Simulation summary

Q: What does GLLB-SC give for Ru4Si3Ge3 (space group C222) (remark: doubtful: the gap is so narrow that the bands may be inverted)?
A: The effective mass of electrons is 1.31 m_e.

Q: What does r2SCAN+rVV10 give for SnSe (space group #11)?
A: The effective mass of electrons is 0.19 m_e.

Task: estimate the r²SCAN result for Ag2AlGaCl2Br6 (space group P1).
Answer: effective mass of electrons 0.46 m_e

Task: estimate the optB88-vdW result for a sheet of HfZrS2Se2 (space group C2/m) (3 layers).
Answer: effective mass of electrons 0.43 m_e